| crystal | space group | theory | result |
|---|---|---|---|
| orthorhombic Ba<sub>2</sub>Se<sub>3</sub> | Cmc2<sub>1</sub>, orthorhombic | r2SCAN+rVV10 | nearest neighbours (Se–Se) 2.48 Å; nearest neighbours (Ba–Se) 3.17 Å |
| cubic In<sub>2</sub>GeF<sub>6</sub> | Fm-3m, cubic | r2SCAN | nearest neighbours (Ge–F) 1.81 Å; nearest neighbours (In–F) 3.03 Å |